amorphous indium-zinc oxide (1:5 In:Zn), Zn atom (bonded to 4 O; 2.61 Å from the defect) at interstitial H (charge -1; as H on metal; nearest metals Zn at 1.6 Å, Zn at 1.6 Å, Zn at 2.6 Å, Zn at 2.7 Å and Zn at 2.9 Å) by r2SCAN (remark: such values missed their lab check; a learned potential made the glass; the structure isn't a minimum in HSE06; usually not the lowest form at this charge; includes a lasting rearrangement of the glass) -> QCC C_Q for Zn-67 19.4 MHz, quadrupolar asymmetry 0.49
amorphous gallium-zinc oxide (1:2 Ga:Zn), Zn atom (bonded to 5 O at 1.90 to 2.45 Å), quenched, defect-free, sample ID 4 by HSE06 on r²SCAN geometries (remark: such values missed their lab check; a learned potential made the glass) -> QCC C_Q for Zn-67 36.0 MHz
amorphous In-Ga-Zn oxide (In:Ga:Zn = 3:1:1), Zn atom (bonded to 3 O at 1.87 to 1.90 Å), defect-free, quenched sample 5 by r2SCAN (remark: such values missed their lab check; a learned potential made the glass) -> QCC C_Q for Zn-67 54.3 MHz, quadrupolar asymmetry 0.13
amorphous gallium-zinc oxide (1:5 Ga:Zn), Zn atom (bonded to 4 O; to 5 O without the defect; 2.48 Å from the defect) at interstitial H (charge -1; as H on metal; nearest metals Zn at 1.6 Å, Zn at 1.7 Å, Zn at 2.5 Å, Zn at 3.0 Å and Ga at 3.0 Å) by LAK on r²SCAN geometries (remark: such values missed their lab check; a learned potential made the glass; usually not the lowest form at this charge; includes a lasting rearrangement of the glass; the sign means little, as η is near 1) -> QCC C_Q for Zn-67 -11.8 MHz
amorphous Ga-Zn oxide (Ga:Zn = 5:1), Zn atom (bonded to 4 O at 1.92 to 1.95 Å), defect-free, quenched sample 8 by r2SCAN (remark: such values missed their lab check; a learned potential made the glass) -> QCC C_Q for Zn-67 13.3 MHz, quadrupolar asymmetry 0.13
amorphous indium-zinc oxide (1:2 In:Zn), Zn atom (neighbours O at 1.94, 2.02 and 2.03 Å; H at 1.64 Å; nearest metal Zn at 2.62 Å; 1.64 Å from the defect) at an O vacancy with one H 3.9 Å away (charge -1; as H on metal; the missing O was bonded to 1 In and 3 Zn; the metals nearest to the vacant site are In at 1.7 Å, Zn at 1.8 Å, In at 2.4 Å, In at 2.5 Å and Zn at 3.2 Å) by LAK on r²SCAN geometries (remark: such values missed their lab check; a learned potential made the glass; it may ionize in a larger cell; metals trap two of the electrons, and in HSE06 such forms are almost never as stable as charge +1; includes a lasting rearrangement of the glass) -> QCC C_Q for Zn-67 -17.1 MHz, quadrupolar asymmetry 0.88
a-In–Ga–Zn–O with cation ratio In:Ga:Zn = 5:1:6, Zn atom (bonded to 5 O; to 4 O without the defect; 3.99 Å from the defect) at an O vacancy holding one H (charge +1; as H on metal; the missing O was bonded to 2 In and 1 Ga; nearest metals Ga at 1.8 Å, In at 2.5 Å, In at 2.5 Å, Zn at 3.2 Å and In at 3.6 Å) by LAK on r²SCAN geometries (remark: such values missed their lab check; a learned potential made the glass) -> QCC C_Q for Zn-67 -11.6 MHz
amorphous gallium-zinc oxide (2:1 Ga:Zn), Zn atom (bonded to 4 O; 2.37 Å from the defect) at interstitial H (charge -1; as a hydroxyl; nearest metals Zn at 2.4 Å, Ga at 2.4 Å, Ga at 2.4 Å, Zn at 2.5 Å and Ga at 2.6 Å) by LAK on r²SCAN geometries (remark: such values missed their lab check; a learned potential made the glass; metals trap two of the electrons; includes a lasting rearrangement of the glass) -> QCC C_Q for Zn-67 -34.5 MHz
a-In–Ga–Zn–O with cation ratio In:Ga:Zn = 1:3:2, Zn atom (bonded to 4 O; 3.46 Å from the defect) at an O vacancy with one H 3.9 Å away (charge -1; as H on metal; the missing O was bonded to 2 Ga and 1 Zn; the metals nearest to the vacant site are Zn at 1.2 Å, Ga at 1.8 Å, Ga at 2.2 Å, Zn at 3.1 Å and Zn at 3.6 Å) by LAK on r²SCAN geometries (remark: such values missed their lab check; a learned potential made the glass; metals trap two of the electrons, and in HSE06 such forms are almost never as stable as charge +1; includes a lasting rearrangement of the glass) -> QCC C_Q for Zn-67 -19.5 MHz
amorphous In-Ga-Zn oxide (In:Ga:Zn = 3:2:1), Zn atom (bonded to 3 O and 1 H; to 4 O without the defect; 1.81 Å from the defect) at an O vacancy holding one H (charge -1; as H on metal; the missing O was bonded to 2 In, 1 Ga and 1 Zn; nearest metals Zn at 1.8 Å, Ga at 2.0 Å, In at 2.2 Å, In at 2.6 Å and In at 3.3 Å) by r2SCAN (remark: such values missed their lab check; a learned potential made the glass; it may ionize in a larger cell; metals trap two of the electrons, and in HSE06 such forms are almost never as stable as charge +1; includes a lasting rearrangement of the glass) -> QCC C_Q for Zn-67 29.4 MHz, quadrupolar asymmetry 0.43
amorphous indium-zinc oxide (1:3 In:Zn), Zn atom (bonded to 4 O; 2.95 Å from the defect) at an O vacancy holding one H (charge +1; as H on metal; the missing O was bonded to 4 Zn; nearest metals Zn at 1.9 Å, Zn at 2.0 Å, Zn at 2.0 Å, Zn at 3.0 Å and Zn at 3.5 Å) by LAK on r²SCAN geometries (remark: such values missed their lab check; a learned potential made the glass) -> QCC C_Q for Zn-67 31.5 MHz
a-InGaZnO₄ cooled at a rate of 270 × 10¹² K/s, Zn atom (bonded to 4 O; 3.81 Å from the defect) at an O vacancy with one H 2.1 Å away (charge -1; as H on metal; the missing O was bonded to 1 Ga and 3 Zn; the metals nearest to the vacant site are Ga at 1.7 Å, Zn at 1.8 Å, Zn at 2.0 Å, Zn at 2.6 Å and Zn at 2.7 Å) by LAK on r²SCAN geometries (remark: such values missed their lab check; a learned potential made the glass; it may ionize in a larger cell; metals trap two of the electrons, and in HSE06 such forms are almost never as stable as charge +1; includes a lasting rearrangement of the glass) -> QCC C_Q for Zn-67 31.3 MHz
amorphous In-Ga-Zn oxide (In:Ga:Zn = 2:1:2), Zn atom (bonded to 4 O at 1.87 to 2.00 Å), defect-free, quenched sample 7 by r2SCAN (remark: such values missed their lab check; a learned potential made the glass; the sign means little, as η is near 1) -> QCC C_Q for Zn-67 18.8 MHz, quadrupolar asymmetry 0.99
amorphous In-Zn oxide (In:Zn = 2:1), Zn atom (bonded to 5 O; 2.73 Å from the defect) at interstitial H (charge +1; as a hydroxyl; nearest metals In at 2.5 Å, In at 2.6 Å, Zn at 2.7 Å, In at 2.8 Å and Zn at 2.9 Å) by HSE06 on r²SCAN geometries (remark: such values missed their lab check; a learned potential made the glass) -> QCC C_Q for Zn-67 -18.5 MHz
amorphous indium-zinc oxide (1:1 In:Zn), Zn atom (bonded to 4 O; 2.85 Å from the defect) at an O vacancy (charge +2; the missing O was bonded to 2 In and 2 Zn; nearest metals Zn at 2.4 Å, In at 2.5 Å, Zn at 2.7 Å, In at 2.8 Å and Zn at 2.9 Å) by LAK on r²SCAN geometries (remark: such values missed their lab check; a learned potential made the glass) -> QCC C_Q for Zn-67 21.1 MHz
amorphous In-Ga-Zn oxide (In:Ga:Zn = 1:3:6), Zn atom (bonded to 3 O; to 4 O without the defect; 2.74 Å from the defect) at an O vacancy holding two H (charge +2; as one H on metal and a hydroxyl; the missing O was bonded to 4 Zn; nearest metals Zn at 1.8 Å, Zn at 2.1 Å, Zn at 2.7 Å, Zn at 2.9 Å and Ga at 3.5 Å) by r2SCAN (remark: such values missed their lab check; a learned potential made the glass) -> QCC C_Q for Zn-67 50.7 MHz, quadrupolar asymmetry 0.68
a-In–Ga–Zn–O with cation ratio In:Ga:Zn = 1:1:4, Zn atom (bonded to 3 O; to 4 O without the defect; 1.74 Å from the defect) at an O vacancy (charge 0; the missing O was bonded to 1 In, 1 Ga and 2 Zn; nearest metals Ga at 1.6 Å, Zn at 1.7 Å, In at 2.1 Å, Zn at 2.6 Å and Ga at 3.3 Å) by LAK on r²SCAN geometries (remark: such values missed their lab check; a learned potential made the glass) -> QCC C_Q for Zn-67 -12.8 MHz
amorphous Ga-Zn oxide (Ga:Zn = 1:1), Zn atom (bonded to 4 O at 1.86 to 2.12 Å), defect-free, quenched sample 4 by r2SCAN (remark: such values missed their lab check; a learned potential made the glass) -> QCC C_Q for Zn-67 -27.6 MHz, quadrupolar asymmetry 0.84
a-In–Ga–Zn–O with cation ratio In:Ga:Zn = 2:3:1, Zn atom (bonded to 4 O; 3.79 Å from the defect) at an O vacancy holding two H (charge +2; as one H on metal and a hydroxyl; the missing O was bonded to 1 In and 2 Ga; nearest metals Ga at 1.9 Å, In at 2.1 Å, Ga at 2.5 Å, In at 3.1 Å and Ga at 3.5 Å) by LAK on r²SCAN geometries (remark: such values missed their lab check; a learned potential made the glass) -> QCC C_Q for Zn-67 26.8 MHz
a-In–Ga–Zn–O with cation ratio In:Ga:Zn = 1:4:1, Zn atom (bonded to 4 O at 1.85 to 2.10 Å), quenched, defect-free, sample ID 3 by r2SCAN (remark: such values missed their lab check; a learned potential made the glass) -> QCC C_Q for Zn-67 -34.1 MHz, quadrupolar asymmetry 0.60
a-In–Ga–Zn–O with cation ratio In:Ga:Zn = 5:1:3, Zn atom (bonded to 4 O and 1 H; to 4 O without the defect; 1.98 Å from the defect) at an O vacancy with one H 2.4 Å away (charge -1; as H on metal; the missing O was bonded to 2 In, 1 Ga and 1 Zn; the metals nearest to the vacant site are In at 1.5 Å, In at 1.8 Å, Zn at 2.6 Å, Ga at 2.9 Å and Zn at 3.7 Å) by LAK on r²SCAN geometries (remark: such values missed their lab check; a learned potential made the glass; it may ionize in a larger cell; metals trap two of the electrons, and in HSE06 such forms are almost never as stable as charge +1; the sign means little, as η is near 1) -> QCC C_Q for Zn-67 10.7 MHz
amorphous In-Ga-Zn oxide (In:Ga:Zn = 2:1:3), Zn atom (bonded to 4 O; 3.26 Å from the defect) at an O vacancy (charge 0; the missing O was bonded to 1 In, 1 Ga and 1 Zn; nearest metals Ga at 1.7 Å, Zn at 1.7 Å, In at 2.2 Å, In at 3.0 Å and Zn at 3.3 Å) by HSE06 on r²SCAN geometries (remark: such values missed their lab check; a learned potential made the glass) -> QCC C_Q for Zn-67 26.5 MHz